## Al3Ga3In2S4Te4 (Cm)
r2SCAN+D3(BJ) results
heat of formation: -0.58 eV per atom

## Au2Ag7 (P-62m)
HSE06 results
remark: doubtful: it includes the strain energy of another functional's geometry
heat of formation: 0.00 eV per atom

## Mo10Ta4TiW (Cmmm)
r2SCAN+D3(BJ)-ATM+SOC results
remark: doubtful: it includes the strain energy of another functional's geometry
heat of formation: -0.15 eV per atom

## RuTe6V3 (R-3)
PBEsol results
remark: not the ground state
heat of formation: -0.25 eV per atom

## La6O6SSe (R3)
r2SCAN results
heat of formation: -3.36 eV per atom

## BFe2SiY (I4mm)
HSE06 results
remark: doubtful: it includes the strain energy of another functional's geometry
heat of formation: -0.35 eV per atom

## CuHf4Ir3 (I4/mmm)
r2SCAN+SOC results
heat of formation: -0.81 eV per atom

## Ba4Ge3O12Sn (P1)
r2SCAN results
heat of formation: -2.46 eV per atom

## Ga2Ir2Ta2Zr (R-3m)
PBEsol results
heat of formation: -0.53 eV per atom

## Sc2Sb2SeS5 (Pm)
PET-OMat-S+D3(BJ) (machine-learned potential) results
heat of formation: -1.15 eV per atom

## Mg4O7Zn3 (I4/mmm)
r2SCAN results
heat of formation: -2.35 eV per atom

## ordered InTe0.5Se0.5 (R-3m)
HSE06 results
remark: doubtful: it includes the strain energy of another functional's geometry
heat of formation: -0.39 eV per atom

## B4CrFeNb4 (P4/m)
MACE-MPA-0 (machine-learned potential) results
heat of formation: -0.64 eV per atom

## MgPbSSe (P-6m2)
PBEsol results
heat of formation: -0.87 eV per atom

## Se4SnZr (Pmn2_1), freestanding sheet, 1 layer
PET-OMat-S (machine-learned potential) results
remark: doubtful: it includes the strain energy of another functional's geometry
heat of formation: -0.79 eV per atom

## CoGe4Ir3Ti4 (Pm)
r2SCAN results
heat of formation: -0.72 eV per atom